Computed values

amorphous InGaZnO4 with 6.9 OH per nm², surface O atom (bonded to H and Ga, and to W of the adsorbate; donating an H bond to O; 1.4 Å below the adsorbate-free surface's top heavy atom) beside the adsorbed product of the step O-WF5* + H2O → O-WF4(OH)* + HF (earlier: WF6 binds at O-H and loses F as HF), coverage 0.86 per nm² by r²SCAN+rVV10 (remark: one small patch, and a learned potential made the glass; the surface is metastable, as it has a lower form; the product may have lower forms) -> bond distance R(O–H) 0.97 Å, bond distance R(O–Ga) 2.00 Å, surface–adsorbate O–W bond length 2.04 Å, H-bond distance between its own H and the accepting O atom 2.26 Å
dried amorphous SiO2, with strained, exposed Si and 1.4 free OH per nm², surface O atom (bonded to H and Si; 0.8 Å below the adsorbate-free surface's top heavy atom) beside reacted hexafluoroacetylacetone (enol) (split into C5HF6O2 (on Si) and H (on O)), coverage 0.69 per nm² by r²SCAN+rVV10 (remark: one small patch, and a learned potential made the glass; the surface is metastable, as it has a lower form; other products may be lower) -> bond distance R(O–H) 0.96 Å, bond distance R(O–Si) 1.61 Å
a-HfO2 with OH coverage of 6.7 nm⁻², surface O atom (bonded to H, and to C of the adsorbate; donating an H bond to O; 0.5 Å above the adsorbate-free surface's top heavy atom) beside reacted CO2 (turned into CHO3 (with OH from the slab, on Hf)), adsorbed at an areal density of 0.84/nm² by r²SCAN+rVV10 (remark: one small patch, and a learned potential made the glass; other products may be lower) -> bond distance R(O–H) 1.01 Å, surface–adsorbate O–C bond length 1.32 Å, H-bond distance between its own H and the accepting O atom 1.59 Å
a-Al2O3 with OH coverage of 7.2 nm⁻², surface O atom (bonded to H and 2 Al; donating an H bond to O; 3.0 Å below the adsorbate-free surface's top heavy atom) beside reacted F2 (split into 2 × F (on Al)), adsorbed at an areal density of 0.90/nm² by r²SCAN+rVV10 (remark: one small patch, and a learned potential made the glass; the surface is metastable, as it has a lower form; other products may be lower) -> bond distance R(O–H) 1.00 Å, shortest O-Al bond distance 1.78 Å, maximum bond distance r_max(O–Al) 1.81 Å, H-bond distance between its own H and the accepting O atom 1.64 Å